Formula; Space group; Case; Theory; Magnetic moment [μB per atom]
Mn2Co4InAl; R-3m; -; DFT-LDA; 1.0
Fe3N4; Fd-3m; -; AM05+U; 0.3
orthorhombic MnFePd3Ni3; Pmmm; 4.5 GPa; DFT (r2SCAN); 1.3
monoclinic NaCrO2; C2/m; in the unit cell of CuCrO2; DFT (r2SCAN); 0.0
tetragonal La2FeAlO6; P4/mmm; 12 GPa; revTPSS; 0.2
orthorhombic LuFe6Ga6; Immm; -; DFT (PBE); 0.8
RuCo2Ni; P-6m2; -; WC; 0.9
tetragonal Ba2MnFeO6; P4/mmm; uniaxial strain ∥ [100]: -2.4%, transverse dimensions constant; DFT (PBEsol); 0.7